Computed values

trigonal TaBe2C2 [P-3m1, #164], compare: mixture by RPBE against the same mixture relaxed again => RPBE energy relative to the mixture of competing phases 50 meV per atom
ScHf7Pt8Ge8 [F-43m] by r2SCAN meta-GGA => computed energy band gap 0.00 eV
monoclinic CaMg2AsP [P2/c, #13], carriers: holes by HSE06 hybrid DFT => minimum effective mass of holes over all directions at the HSE06 level 0.23 m₀, HSE06 hole effective mass along the heaviest direction 1.05 m₀, assured HSE06 hole DOS effective mass 0.52 m₀, HSE06 hole complexity factor 1.2, assured N_v*K* for holes (HSE06) 1.2, minimum same-k energy spacing between the topmost valence band and the next near the valence band maximum in HSE06 0.07 eV
hexagonal ThTc3B2 (30-31) [P6/mmm, #191] by r2SCAN meta-GGA => surface energy γ 2.25 J m-2
orthorhombic LaI2Cl (010) [Cmcm, #63] by r2SCAN+rVV10 => surface energy γ 0.08 J m-2
monoclinic SrCaAlSbO6 [Pc, #7] by r2SCAN meta-GGA => atomic volume 11.4 Å3/atom
tetragonal SrRh2Ge2 (116) [I4/mmm, #139] by r2SCAN meta-GGA => E_vac − E_F 3.52 eV
Ti4Ta2Ga3C4 [P-6m2] by r2SCAN meta-GGA => rigidity modulus 99 GPa, elastic modulus 248 GPa
tetragonal BeGeAs2 (110) [I-42d, #122] by r2SCAN meta-GGA => IP 5.26 eV
Ti3O4 [C2/m] by r2SCAN+U => volumetric mass density 4.51 g/cm3, E_hull (compound itself excluded from the hull) 44 meV per atom
TiNbIr2B5 [P-3m1] by r2SCAN meta-GGA => volumetric mass density 10.49 g/cm3, E_hull (compound itself excluded from the hull) 113 meV per atom, cohesive energy per atom 6.87 eV/atom, total density of states (TDOS) at E_F 0.39 per eV per atom
LaMo6Te8 [R-3], (10-11) surface, slab: large by RPBE => DFT (RPBE) adsorption energy for C* 2.51 eV
CsRbTe2O2F10 [P1] by r2SCAN meta-GGA => rigidity modulus 7 GPa, elastic modulus 18 GPa
monoclinic B2SO6 (001) [C2, #5] by r2SCAN+rVV10 => surface energy γ 0.69 J m-2
rhombohedral BiSiAsO5 [R3, #146] by HSE06 hybrid DFT => computed minimum direct band gap 4.90 eV, computed E_g (with SOC) 4.79 eV
tetragonal ordered Cd0.25Zn0.75Se [I-42m, #121] by r2SCAN+rVV10 => bulk modulus B 64 GPa
Zr4ON3 [Cmmm] by r2SCAN meta-GGA => bulk modulus B 239 GPa
MnFeCo4Si2 [P4/mmm] by r2SCAN meta-GGA => atomic volume 10.9 Å3/atom
ScZr7Al6 [P-6m2] by r2SCAN meta-GGA => volumetric mass density 5.07 g/cm3, E_hull (compound itself excluded from the hull) 4 meV per atom, cohesive energy per atom 5.17 eV/atom, total density of states (TDOS) at E_F 0.49 per eV per atom
rhombohedral Ta2InC (0001) [R-3m, #166], slab: large by RPBE => RPBE-calculated adsorption energy E_ads for CO -0.01 eV
MgRh2IrSnGe [Pnma] by r2SCAN meta-GGA => ΔE_f -0.43 eV/atom
monoclinic Ba2Sr6Hf2Sn2O14SeS (110) [C2, #5] by r2SCAN meta-GGA => surface energy γ 1.04 J m-2
Sr3(BO3)2 [R-3c] by HSE06 hybrid DFT => computed minimum direct band gap 6.45 eV
trigonal VMoC [P31m, #157] by r2SCAN meta-GGA => ΔE_f -0.38 eV/atom